Calculations on a single gas-phase pair of neutral H and Br atoms (lowest electronic state found, interaction energy divided by the bare nuclear Coulomb repulsion) with scalar-relativistic r2SCAN (remark: not checked against measurements) yield a screening function Φ(R = 1.2 Å) of -0.00744.
Calculations on a single gas-phase pair of neutral Ag and In atoms (lowest electronic state found, interaction energy divided by the bare nuclear Coulomb repulsion) with scalar-relativistic r2SCAN (remark: not checked against measurements) yield a screening function Φ(R = 1.4 Å) of 0.00197, a screening function Φ(R = 1.5 Å) of 0.00134, a screening function Φ(R = 1.6 Å) of 0.000901, a screening function Φ(R = 1.8 Å) of 0.000355, a screening function Φ(R = 2 Å) of 8.17e-05 and a screening function Φ(R = 2.2 Å) of -5.5e-05.
With scalar-relativistic r2SCAN, we obtain for a single gas-phase pair of neutral Be and Pb atoms (lowest electronic state found, interaction energy divided by the bare nuclear Coulomb repulsion) (remark: not checked against measurements; lacks spin-orbit coupling, which matters here) a screening function Φ(R = 0.8 Å) of 0.0213, a screening function Φ(R = 0.9 Å) of 0.0152, a screening function Φ(R = 1 Å) of 0.0110, a screening function Φ(R = 1.1 Å) of 0.00805, a screening function Φ(R = 1.2 Å) of 0.00591 and a screening function Φ(R = 1.3 Å) of 0.00433.
With scalar-relativistic r2SCAN, we obtain for a single gas-phase pair of neutral Li and Mg atoms (lowest electronic state found, interaction energy divided by the bare nuclear Coulomb repulsion) (remark: not checked against measurements) a screening function Φ(R = 2 Å) of 0.00471, a screening function Φ(R = 2.2 Å) of 0.00214, a screening function Φ(R = 2.4 Å) of 0.000308 and a screening function Φ(R = 2.6 Å) of -0.000893.
With scalar-relativistic r2SCAN, we obtain for an isolated pair of neutral Ge and Au atoms (lowest electronic state found, the interaction energy over the bare nuclei's repulsion) (remark: not checked against measurements) a screening function Φ(R = 0.35 Å) of 0.0838, a screening function Φ(R = 0.4 Å) of 0.0657, a screening function Φ(R = 0.45 Å) of 0.0522, a screening function Φ(R = 0.5 Å) of 0.0415, a screening function Φ(R = 0.6 Å) of 0.0261 and a screening function Φ(R = 0.7 Å) of 0.0170.
Calculations on a single gas-phase pair of neutral Pd and Sb atoms (lowest electronic state found, interaction energy divided by the bare nuclear Coulomb repulsion) with scalar-relativistic r2SCAN (remark: not checked against measurements) yield a screening function Φ(R = 0.8 Å) of 0.0154, a screening function Φ(R = 0.9 Å) of 0.0109, a screening function Φ(R = 1 Å) of 0.00780, a screening function Φ(R = 1.1 Å) of 0.00558, a screening function Φ(R = 1.2 Å) of 0.00392 and a screening function Φ(R = 1.3 Å) of 0.00268.
Calculations on a single gas-phase pair of neutral He and Ti atoms (lowest electronic state found, interaction energy divided by the bare nuclear Coulomb repulsion) with scalar-relativistic r2SCAN (remark: not checked against measurements) yield a screening function Φ(R = 0.25 Å) of 0.283, a screening function Φ(R = 0.3 Å) of 0.230, a screening function Φ(R = 0.35 Å) of 0.186 and a screening function Φ(R = 0.4 Å) of 0.151.
Calculations on a single gas-phase pair of neutral P and Bi atoms (lowest electronic state found, interaction energy divided by the bare nuclear Coulomb repulsion) with scalar-relativistic r2SCAN (remark: not checked against measurements; lacks spin-orbit coupling, which matters here) yield a screening function Φ(R = 1.6 Å) of 0.000954, a screening function Φ(R = 1.8 Å) of 0.000190, a screening function Φ(R = 2 Å) of -0.000203 and a screening function Φ(R = 2.2 Å) of -0.000364.
With scalar-relativistic r2SCAN, we obtain for a single gas-phase pair of neutral O and Ga atoms (lowest electronic state found, interaction energy divided by the bare nuclear Coulomb repulsion) (remark: not checked against measurements) a screening function Φ(R = 0.4 Å) of 0.107, a screening function Φ(R = 0.45 Å) of 0.0845, a screening function Φ(R = 0.5 Å) of 0.0675, a screening function Φ(R = 0.6 Å) of 0.0447, a screening function Φ(R = 0.7 Å) of 0.0306 and a screening function Φ(R = 0.8 Å) of 0.0211.
Calculations on a single gas-phase pair of neutral F and Hf atoms (lowest electronic state found, interaction energy divided by the bare nuclear Coulomb repulsion) with scalar-relativistic r2SCAN (remark: not checked against measurements; lacks spin-orbit coupling, which matters here) yield a screening function Φ(R = 0.8 Å) of 0.0137, a screening function Φ(R = 0.9 Å) of 0.00892, a screening function Φ(R = 1 Å) of 0.00579, a screening function Φ(R = 1.1 Å) of 0.00359, a screening function Φ(R = 1.2 Å) of 0.00200 and a screening function Φ(R = 1.3 Å) of 0.000843.
Calculations on an isolated pair of neutral Cl and Fe atoms (lowest electronic state found, the interaction energy over the bare nuclei's repulsion) with scalar-relativistic r2SCAN (remark: not checked against measurements) yield a screening function Φ(R = 1.8 Å) of -0.000836.
With scalar-relativistic r2SCAN, we obtain for a single gas-phase pair of neutral F and Ru atoms (lowest electronic state found, interaction energy divided by the bare nuclear Coulomb repulsion) (remark: not checked against measurements) a screening function Φ(R = 0.2 Å) of 0.263, a screening function Φ(R = 0.25 Å) of 0.205, a screening function Φ(R = 0.3 Å) of 0.160, a screening function Φ(R = 0.35 Å) of 0.127, a screening function Φ(R = 0.4 Å) of 0.103 and a screening function Φ(R = 0.45 Å) of 0.0845.